At the HSE level, Hf₂TiVO₈ [P1] (remark: doubtful) shows a computed largest eigenvalue gap in the neighborhood of the Fermi level of 2.733 eV.
At the GGA-PBEsol level, the (010) facet of hydrophilite (CaCl₂) (thickness t = 9.7 Å) shows a computed band gap E_g of 5.22 eV. Experiment gives bulk CaCl2 (Pnnm) a band gap of 10.5 eV (single crystal, XPS and quantum yield).
According to HSE, hafnium substituting for zirconium (Hf_Zr) in ZrO₂ [Ccce] (+1.5% biaxial strain in the (110) plane, 1/8 doping) has a computed largest eigenvalue gap in the neighborhood of the Fermi level of 5.697 eV and a computed electronic gap between occupied and empty levels of 5.697 eV. In experiments on undoped ZrO2 (phase not stated), the band gap is 5.8 eV.
At the DFT-LDA level, a (010)-oriented Ge₂N₂O surface [Cmc2₁] (thickness t = 5.8 Å) shows an ionisation energy of 6.65 eV.